DFT results

Q: What does DD-PBE0 on r2SCAN geometries give for an Ni atom inserted into amorphous Nb2O5 (in charge state 0, mean value across supercells) (remark: not checked against measurements; a learned potential made the glass; charge or spin leaves the guest in some cells; an electronic state is unsure)?
A: The barrier to migrate 10 Å from its lowest site is 1.15 eV.

Q: What does r²SCAN give for V-doped SiGe (F-43m, 7.3×10²⁰ cm⁻³, 3.12% of Ge sites substituted) (ordered alloy, periodically repeated neutral dopants, lattice constants fixed at the undoped r2SCAN values) (remark: not checked against measurements)?
A: The mean linear lattice strain if the cell were freed is 0.121 %, the linear lattice strain per dopant density is 1.66 Å³ and the calculated change in the band gap from the dopants' lattice strain alone is 0.006 eV.

Task: estimate the LC-ωPBE-D3(BJ)/SMD//B3LYP-D4 result for the aqueous cleavage of the Si-N bond of SiF3-NHSiF3 (a cluster model of silicon nitride) by acid hydrolysis with H3O⁺ (3 further explicit waters, etchant at 1 mol/L, associative path) (remark: this method missed its lab check; probably too high, as the hydronium must stay beside the bond; ωB97M-V's Si-N barriers are far below those from measured etch rates).
Answer: Gibbs energy barrier at 25 °C (largest rise from the reactants or any minimum reached first) 45.6 kJ/mol and log10 of the Eyring rate per bond in s⁻¹ (25 °C, 1 mol/L of etchant) 4.8

Q: What does r2SCAN+rVV10//rev-vdW-DF2 give for the reaction CH3CH2OH* + Br* → CH3CH2O* + HBr* on Mo(110) precovered with 5.3 Br per nm² (1.12 nm² cell) (remark: not checked against measurements; the layer rearranges into a higher form than its reference, and a lower one may exist)?
A: The reaction energy (each species adsorbed separately) is 0.84 eV.

Task: estimate the HSE06 on r2SCAN geometries result for an O atom (bonded to 1 In, 1 Ga and 1 Zn; 3.02 Å from the defect) at interstitial H (charge -1; as H on metal; nearest metals In at 1.8 Å, In at 2.2 Å, Zn at 2.4 Å, Ga at 3.1 Å and Ga at 3.3 Å) in amorphous InGaZnO4 (remark: such values missed their lab check; a learned potential made the glass; usually not the lowest form at this charge; includes a lasting rearrangement of the glass).
Answer: quadrupole coupling C_Q of ¹⁷O 5.51 MHz

Q: What does r²SCAN give for a Zn atom (bonded to 3 O and 1 H; to 4 O without the defect; 1.75 Å from the defect) at an O vacancy holding one H (charge +1; as H on metal; the missing O was bonded to 5 Zn; nearest metals Zn at 2.1 Å, Zn at 2.1 Å, Zn at 2.4 Å, Zn at 2.4 Å and Zn at 2.8 Å) in amorphous Ga-Zn oxide (Ga:Zn = 1:5) (remark: not checked against measurements; a learned potential made the glass; without the cell's charged background, about 0.2 eV higher per unit of positive charge; with the core hole its sign may differ)?
A: The initial-state Zn 1s binding-energy shift (relative to its element's mean in the defect-free film) is 0.78 eV and the initial-state Zn 1s binding-energy shift (relative to the same atom without the defect) is 0.37 eV.

Task: estimate the PBE0-D3(BJ)/SMD//B3LYP-D4 result for the aqueous cleavage of the Si-Ge bond of SiH(OH)2-GeH3 (a cluster model of SiGe) by HF2⁻ with NH4⁺ (3 further explicit waters, etchant at 1 mol/L, its parts already together, associative path) (remark: this method missed its lab check; in ωB97M-V/SMD it lies below a neighboring minimum, so is no barrier from that side).
Answer: Gibbs energy of the third transition state relative to the separated reactants (H transfer, 25 °C) 16.9 kJ/mol

Task: estimate the r2SCAN+rVV10 result for monoclinic (P21/c) Hf0.5Zr0.5O2 with Al on 6.25% of cation sites and H on 3.12% of anion sites (stress-free, Hf15Zr15Al2O62H2 SQS supercell, one configuration).
Answer: mean Bader charge of Al 2.59 e, mean Bader charge of Hf 2.71 e, mean Bader charge of Zr 2.68 e, mean Bader charge of O -1.37 e and mean Bader charge of H -0.60 e

Task: estimate the PBEsol on rescaled r2SCAN geometries result for a free-standing 1.99 nm thick (001) film of Al3Hf (I4/mmm) (D022 structure, 9 atomic layers, both faces Al-terminated) (remark: this method missed its lab check on elements' work functions).
Answer: work function 4.31 eV

Q: What does r²SCAN give for a Ga atom (neighbours O at 1.82, 1.88, 1.91 and 1.94 Å; nearest metal Zn at 2.89 Å; 2.55 Å from the defect) at interstitial H (charge +1; as a hydroxyl; nearest metals In at 2.5 Å, In at 2.5 Å, Ga at 2.5 Å, Ga at 2.5 Å and In at 2.9 Å) in amorphous phase of In-Ga-Zn-O with 2:1:1 cation stoichiometry (remark: not checked against measurements; a learned potential made the glass; without the cell's charged background, about 0.2 eV higher per unit of positive charge; with the core hole its sign may differ)?
A: The initial-state Ga 1s binding-energy shift (relative to its element's mean in the defect-free film) is 0.85 eV and the initial-state Ga 1s binding-energy shift (relative to the same atom without the defect) is 0.42 eV.

Task: estimate the r²SCAN result for Pt segregant at the Ta-terminated Cu(111)/WC-type TaN(0001) coincidence interface (solute on an Cu site, 1.1 Å from the interface, 0.66 nm²/solute, 4:3 matched surface cells, rotated 30°, TaN strained by -0.6%/-0.6%) (remark: not checked against measurements; an idealized interface, with no sites tried inside the TaN).
Answer: segregation energy from a substitutional site in bulk Cu (negative if bound) 0.01 eV

Q: What does RPBE ΔSCF on r2SCAN+rVV10 geometries give for an N atom (in C6H18N3Ti; bonded to 2 C and Ti) of reacted TiCp(NMe2)3 (split into C6H18N3Ti (on Si and Ti) and C5H5 (on Ti)) on clean C54-TiSi2(001) slab (areal coverage of 0.64 per square nanometer) (remark: its lab check passed, but had no case like this; the thin slab distorts; the surface is metastable, as it has a lower form; other products may be lower; a charge-transfer final state, so the main line may lie higher)?
A: The core-level N 1s binding energy (from the Fermi level, calibrated to one measured line) is 397.86 eV.

Q: What does r²SCAN give for an In atom (with a share of the trapped electrons; neighbours O at 2.13, 2.13, 2.21 and 2.27 Å; nearest metal In at 2.92 Å; 5.44 Å from the defect) at interstitial H (charge -1; as a hydroxyl; nearest metals In at 2.6 Å, In at 2.7 Å, In at 2.7 Å, In at 2.7 Å and In at 2.9 Å) in amorphous-phase In2O3 (remark: not checked against measurements; a learned potential made the glass; it may ionize in a larger cell; metals trap two of the electrons, and in HSE06 such forms are almost never as stable as charge +1; without the cell's charged background, about 0.2 eV higher per unit of positive charge; with the core hole its sign may differ)?
A: The initial-state In 1s binding-energy shift (relative to its element's mean in the defect-free film) is 0.21 eV and the initial-state In 1s binding-energy shift (relative to the same atom without the defect) is -0.39 eV.

Task: estimate the HSE06 on r2SCAN geometries result for an O atom (bonded to 1 In, 1 Ga and 1 Zn; 3.37 Å from the defect) at an O vacancy (charge 0; the missing O was bonded to 1 Ga and 3 Zn; nearest metals Ga at 1.4 Å, Zn at 1.7 Å, Zn at 1.8 Å, Zn at 2.5 Å and Zn at 3.5 Å) in amorphous In-Ga-Zn oxide (In:Ga:Zn = 1:3:6) (remark: such values missed their lab check; a learned potential made the glass).
Answer: quadrupole coupling C_Q of ¹⁷O 5.05 MHz

Task: estimate the ωB97M-V/C-PCM//B3LYP-D4 result for the wet chemical oxidation of the In-As bond in InAs (cluster model In(OH)2(H2O)-AsH2) by aqueous Cl2 (extra explicit H2O: 3, etchant: 1 mol/L, reaction type: multistep oxidation) (remark: this method missed its lab check; no saddle was found, so a constrained structure stands in for it; includes the metal's uptake of water; the metal may hold too few waters).
Answer: Gibbs energy of the second transition state relative to the separated reactants (As-O forms, 25 °C) -253.6 kJ/mol and Gibbs energy of the third transition state relative to the separated reactants (In-As breaks, 25 °C) -252.7 kJ/mol

Q: What does HSE give for V_O+F near the SiO2/relaxed Si0.25Ge0.75(001) interface (0.0 Å from interface 1 on the amorphous SiO2 side) (remark: one site in one model; its depth differs with its charge; not checked against measurements)?
A: The binding energy (positive if bound) relative to interstitial F 8.6 Å into the Si0.25Ge0.75 (Fermi level at mid-gap of Si0.25Ge0.75) is 1.04 eV and the binding energy (positive if bound) relative to interstitial F 8.6 Å into the Si0.25Ge0.75 (Fermi level at the CBM of Si0.25Ge0.75) is 1.04 eV.

Task: estimate the r2SCAN+rVV10 result for the reaction Si-O + HCl → Si-Cl + H-O of one molecule with one Si-O bond in amorphous Si28B6P4O75 (BPSG, 3 B : 2 P : 14 Si) (lowest of all such bonds tested) (remark: this method missed its lab check on reaction energies; the glass is a bond-switching model).
Answer: reaction energy (from the free gas and the empty glass, negative if favourable) -0.30 eV

Task: estimate the r2SCAN + transition-state theory result for H interstitial in amorphous Sn-Zn-O (Sn:Zn = 1:1) (simulation cell of 155 atoms, sample ID 6) (remark: a learned potential made the glass; the activation energy is too high, to judge by measurements on In-Ga-Zn oxides).
Answer: activation energy of the defect's diffusivity (charge +1, 100 to 400 °C) 1.11 eV and log10 of the diffusivity's Arrhenius prefactor in cm²/s (charge +1, 100 to 400 °C) -1.3

Q: What does HISS give for C on La's site in hexagonal La2O3 (P-3m1) (net spin 3 μB at charge +4 and 2 μB at charge +3, in a metastable form at charge +3) (remark: it has rearranged away from the named sites; the same atoms are lower as another defect; the spin is unsure; such values missed their lab check)?
A: The relaxation energy (charge +4, from the geometry of charge +3) is 1.14 eV, the Huang Rhys factor (charge +4, from the geometry of charge +3) is 43, the effective phonon energy (charge +4, along the +4/+3 configuration coordinate) is 22 meV, the relaxation energy (charge +3, from the geometry of charge +4) is 1.25 eV, the Huang Rhys factor (charge +3, from the geometry of charge +4) is 43 and the effective phonon energy (charge +3, along the +4/+3 configuration coordinate) is 25 meV.

Task: estimate the HSEsol result for the H_i-Zn_Al complex in corundum (Al2O3) (ground-state configuration in each charge state) (remark: not checked against measurements).
Answer: relaxation volume (charge +2, Fermi level at the valence band top) 10.5 Å³ and relaxation volume (charge +2, Fermi level at the conduction band bottom) 26.3 Å³

Q: What does ωB97M-V//ωB97X-D3(BJ) give for the gas-phase dissociative ionization e⁻ + MgCp(SiMe3) → MgCp⁺ + SiMe3 + 2 e⁻ (remark: not checked against measurements)?
A: The thermochemical threshold energy at 0 K is 9.03 eV.

Task: estimate the optB88-vdW//rev-vdW-DF2 result for CH3 adsorbed on Al-terminated Al3Ta(110) precovered with 5.7 I per nm² (1.4 nm² cell) (remark: the same calculation in rev-vdW-DF2 missed its lab check on clean surfaces; the layer rearranges into a higher form than its reference, and a lower one may exist).
Answer: adsorption energy (negative if bound) -1.65 eV and change in adsorption energy from the clean surface (positive if weaker) 0.49 eV

Q: What does r²SCAN give for a Zn atom (bonded to 3 O; to 4 O without the defect; 1.90 Å from the defect) at an O vacancy (charge 0; the missing O was bonded to 4 Zn; nearest metals Zn at 1.6 Å, Zn at 1.9 Å, Zn at 1.9 Å, Zn at 3.0 Å and In at 3.6 Å) in amorphous phase of In-Ga-Zn-O with 1:1:4 cation stoichiometry (remark: such values missed their lab check; a learned potential made the glass)?
A: The quadrupole coupling C_Q of ⁶⁷Zn is -8.2 MHz and the field-gradient asymmetry η is 0.66.

Q: What does HSE give for Te_Se in 3R-InSe (at the 3a Wyckoff position, CN = 3 (In), d_avg = 2.65 Å, Δμ_i = 0 for all exchanged species, referenced to the pure elements) (remark: not checked against measurements)?
A: The formation energy with Fermi level in mid gap is 0.52 eV, the most stable charge with Fermi level in mid gap is 0.00 e and the formation energy with Fermi level at valence band top (charge 0) is 0.52 eV.